First-principles data

- indium(III) phosphide (F-43m, #216), ordered alloy with carbon at a site fraction x = 1/8 on the indium sublattice, cell formula In7CP8, SG R3m, charge 0, tensile axis [111], other σ_ij = 0: r2SCAN meta-GGA (remark: the cell distorts with no load, and only one orientation of that was followed) energy relative to the unstrained structure at 15% tensile strain 127.1 meV per atom, energy relative to the unstrained structure at 16.7% tensile strain 151.2 meV per atom, energy relative to the unstrained structure at 17.5% tensile strain 163.8 meV per atom, energy relative to the unstrained structure at 18.1% tensile strain 172.9 meV per atom
- gallium antimonide (F-43m, #216), under [111] uniaxial tensile stress: r2SCAN meta-GGA (remark: past the first instability in r2SCAN) energy relative to the unstrained structure at 15% tensile strain 160.7 meV per atom, energy relative to the unstrained structure at 16% tensile strain 177.1 meV per atom, energy relative to the unstrained structure at 17.5% tensile strain 204.0 meV per atom, energy relative to the unstrained structure at 20% tensile strain 245.1 meV per atom
- silicon dioxide (P4_2/mnm, #136), rutile-type, [001] uniaxial tension, all other stress components relaxed: r2SCAN meta-GGA (remark: past the first instability in r2SCAN) energy relative to the unstrained structure at 32.5% tensile strain 741.5 meV per atom
- tungsten (Im-3m, #229), ordered alloy with palladium at a site fraction x = 1/16 on the tungsten sublattice, neutral W15Pd supercell, space group Pm-3m, uniaxial tension along [100], transverse stresses relaxed: r2SCAN meta-GGA energy relative to the unstrained structure at 1% tensile strain 1.7 meV per atom, energy relative to the unstrained structure at 2.5% tensile strain 10.4 meV per atom, energy relative to the unstrained structure at 5% tensile strain 38.7 meV per atom, energy relative to the unstrained structure at 7.5% tensile strain 80.4 meV per atom, energy relative to the unstrained structure at 10% tensile strain 130.7 meV per atom, energy relative to the unstrained structure at 12.5% tensile strain 184.6 meV per atom
- zinc telluride (F-43m, #216), under [100] uniaxial tensile stress: r2SCAN meta-GGA (remark: past the first instability in r2SCAN) energy relative to the unstrained structure at 30% tensile strain 374.4 meV per atom, energy relative to the unstrained structure at 32.5% tensile strain 434.0 meV per atom, energy relative to the unstrained structure at 35% tensile strain 496.2 meV per atom, energy relative to the unstrained structure at 37.5% tensile strain 560.4 meV per atom, energy relative to the unstrained structure at 40% tensile strain 625.8 meV per atom, energy relative to the unstrained structure at 42.5% tensile strain 691.2 meV per atom
- lithium fluoride (Fm-3m, #225), under [110] uniaxial tensile stress: r2SCAN meta-GGA (remark: past the first instability in r2SCAN) energy relative to the unstrained structure at 15% tensile strain 55.2 meV per atom, energy relative to the unstrained structure at 17.5% tensile strain 70.9 meV per atom, energy relative to the unstrained structure at 20% tensile strain 87.3 meV per atom, energy relative to the unstrained structure at 22.5% tensile strain 104.3 meV per atom, energy relative to the unstrained structure at 25% tensile strain 121.5 meV per atom, energy relative to the unstrained structure at 27.5% tensile strain 139.0 meV per atom
- molybdenum (Im-3m, #229), ordered alloy with copper at a site fraction x = 1/16 on the molybdenum sublattice, neutral Mo15Cu supercell, space group Pm-3m, uniaxial tension along [100], transverse stresses relaxed: r2SCAN meta-GGA energy relative to the unstrained structure at 12.5% tensile strain 183.7 meV per atom, energy relative to the unstrained structure at 13.8% tensile strain 211.5 meV per atom, energy relative to the unstrained structure at 15% tensile strain 238.3 meV per atom
- aluminum arsenide (F-43m, #216), under [210] uniaxial tensile stress: r2SCAN meta-GGA energy relative to the unstrained structure at 30% tensile strain 443.0 meV per atom
- cobalt aluminide (Pm-3m, #221), under uniaxial strain perpendicular to (100), in-plane lattice parameters fixed: r2SCAN meta-GGA (remark: run without spin, though a magnetic state lies lower at the highest stress) energy relative to the unstrained structure at 1.2% tensile strain 1.5 meV per atom, energy relative to the unstrained structure at 3% tensile strain 9.4 meV per atom, energy relative to the unstrained structure at 6% tensile strain 34.8 meV per atom, energy relative to the unstrained structure at 9% tensile strain 72.3 meV per atom, energy relative to the unstrained structure at 12% tensile strain 119.2 meV per atom, energy relative to the unstrained structure at 15% tensile strain 173.9 meV per atom
- niobium mononitride (Fm-3m, #225), (001)[100] shear loading, all other σ_ij = 0: r2SCAN meta-GGA (remark: in r2SCAN the structure is unstable, or nearly so, even before it's strained) energy increase ΔE relative to the unsheared crystal at 1.4% shear strain 0.4 meV per atom, energy increase ΔE relative to the unsheared crystal at 3.5% shear strain 2.9 meV per atom, energy increase ΔE relative to the unsheared crystal at 7% shear strain 12.4 meV per atom, energy increase ΔE relative to the unsheared crystal at 8.8% shear strain 19.1 meV per atom, energy increase ΔE relative to the unsheared crystal at 10.5% shear strain 26.7 meV per atom, energy increase ΔE relative to the unsheared crystal at 11% shear strain 28.8 meV per atom
- titanium disilicide (P6_222, #180), C40 structure, (0001)[01-10] shear, all other stress components relaxed: r2SCAN meta-GGA energy increase ΔE relative to the unsheared crystal at 1.4% shear strain 0.9 meV per atom, energy increase ΔE relative to the unsheared crystal at 3.5% shear strain 5.4 meV per atom, energy increase ΔE relative to the unsheared crystal at 7% shear strain 21.2 meV per atom, energy increase ΔE relative to the unsheared crystal at 10.5% shear strain 46.5 meV per atom, energy increase ΔE relative to the unsheared crystal at 14% shear strain 79.2 meV per atom, energy increase ΔE relative to the unsheared crystal at 17.5% shear strain 116.5 meV per atom
- cadmium telluride (F-43m, #216), under uniaxial strain perpendicular to (100), in-plane lattice parameters fixed: r2SCAN meta-GGA (remark: past the first instability in r2SCAN) energy relative to the unstrained structure at 27% tensile strain 327.9 meV per atom, energy relative to the unstrained structure at 30% tensile strain 393.4 meV per atom, energy relative to the unstrained structure at 33% tensile strain 462.4 meV per atom, energy relative to the unstrained structure at 36% tensile strain 534.1 meV per atom, energy relative to the unstrained structure at 39% tensile strain 608.2 meV per atom, energy relative to the unstrained structure at 42% tensile strain 683.9 meV per atom